DFT-r2SCAN gives Al4In2P3Sb3 in P-4m2 a formation energy of -0.35 eV/atom. PBEsol+D3(BJ) predicts that C4H15B11Br6Ge in P-1 (remark: doubtful: it includes the strain energy of another functional's geometry) has a formation energy of -0.31 eV/atom. DFT-r2SCAN predicts that V2PdHgS4 in P312 has a formation energy of -0.81 eV/atom. DFT-PBEsol gives the Ti-Zn-Sn compound Ti6ZnSn in P4/mmm a formation energy of -0.23 eV/atom.